Compound, Space group, Method, Electrical resistivity of a square nanowire 8 nm wide at 300 K (r2SCAN) [μΩ·cm]
TmLu3Al8, "R3m, rhombohedral", r2SCAN meta-GGA, 41.1
TaAu2, I4/mmm, r2SCAN meta-GGA, 15.3
YRu2Si2, "I4/mmm, tetragonal", r2SCAN meta-GGA, 21.9